{"formula": "NaGaSiS4", "sg": "Cmcm, No. 63", "xc": "r²SCAN", "minimum Si–S interatomic distance [Å]": 2.13, "minimum Ga–S interatomic distance [Å]": 2.29, "minimum Na–S interatomic distance [Å]": 2.85}